First-principles data

When a surface N atom (bonded to 2 H and Si, and to Hf of the adsorbate; level with the adsorbate-free surface's top heavy atom; one of 2 alike) beside intact adsorbed HfCl4 on silicon (100) surface (2×1) whose dimers each carry one hydrogen atom and one NH<sub>2</sub> group, with all the groups on the same side of the row (coverage 0.85 per nm²) is calculated with r2SCAN+rVV10, the bond length N-H is 1.02 Å, the bond length N-Si is 1.80 Å and the bond length N-Hf (to the adsorbate) is 2.41 Å.
We ran r2SCAN on rs-Al<sub>0.75</sub>Sc<sub>0.25</sub>N doped with 18.8 cat.% Mg and compensated by V_N on 6.25% of the N sites (stress-free, one quasi-random Al27Sc12Mg9N45 cell) (remark: not checked against measurements) and found that its lattice constant a is 4.242 Å.